Calculated properties

Formula  Symmetry  Functional  Formation energy [eV/atom]
Sr3LaScN4  P21/c  r²SCAN  -1.17
monoclinic ZrHfNi2S6  #12  r²SCAN+rVV10  -1.14